Compound	Symmetry	Case	Theory	Remark	Surface energy per unit area [J/m^2]
Cr2B	I4/mcm	(101) surface, 9.8 Å film	DFT-r2SCAN	-	3.68
calcium scandium hafnium arsenide (Ca$_3$Sc$_2$HfAs$_6$)	C2/m, no. 12	(010) surface plane, 17.7 Å film	r2SCAN+SOC	doubtful: it includes the strain energy of another functional's geometry	0.83
In$_3$NP$_2$(100) surface	Imm2, no. 44	7.9 Å film	DFT-PBEsol	-	0.72
NaPoSe$_2$(001) surface	I4$_1$/amd, no. 141	11.9 Å film	DFT-r2SCAN	-	0.32